Simulation summary

H interstitial close to the Ge(001)/HfO2 interface, 1.2 Å into the Ge from interface 2, the lower (001) face of Ge against HfO2, bonded to 1 O at charge +1, bonded to 1 O at charge -1
functional: HSE06
remark: one site in one model; a metastable level; includes a wider rearrangement of the stack; the H stays a proton, with its electrons on the stack's own atoms; its depth differs with its charge; this method missed its lab check
ε(0/-1) − E_VBM, Ge: 0.25 eV
EC − Et (0/-1, Ge): 0.41 eV
(0/-1) charge transition level above the a-HfO2 VBM: 2.06 eV
(0/-1) charge transition level below the CBM of amorphous HfO2: 3.50 eV

O vacancy with added H and F near the interface of GeO2 on Ge(001), 0.4 Å into the amorphous GeO2 from interface 1
functional: HISS
remark: one site in one model; the same calculation in HSE06 missed its lab check
ε(+2/0) − E_VBM, Ge: 0.15 eV